[DFT (LDA)] Zn₃Mg₄O₇ (R3̄m), under biaxial strain of -1% in the (0001) plane: electron effective mass = 0.32 m_0
[DFT-PBEsol] CdZn₃Si₄As₆Sb₂ (P1): electron effective mass = 0.07 m_0
[PET-OMat-S (machine-learned potential)] BiLu₅Se₄ (Immm): volume per atom = 24.0 Å^3/atom
[AM05] InAu₂BS₄ (I4̄) (remark: doubtful: it includes the strain energy of another functional's geometry): formation enthalpy = -0.15 eV/atom